Simulation summary

compound  symmetry  case  method  remark  result
Ta₃MoS₈  -  two-dimensional crystal  PBEsol  -  formation enthalpy -1.1 eV atom⁻¹
orthorhombic SiCO₄  C222₁, orthorhombic  -  PBEsol  -  calculated band-gap energy 6.4 eV
monoclinic ordered Sn₀.₅Ge₀.₅O₂  P2₁/c, monoclinic  (010) face, 7.4 Å thin film  PBE  doubtful: it includes the strain energy of another functional's geometry  E_surf 1.2 J/m²
C15 ZrV₂  Fd3̄m, cubic  Sc_{Zr}, 1/8 substitution  PBEsol  -  lattice parameter along the a axis 7.261 Å; ⟨d⟩ from the doped site to its 16 NNs 3.055 Å; change in cell volume per atom 0.131 %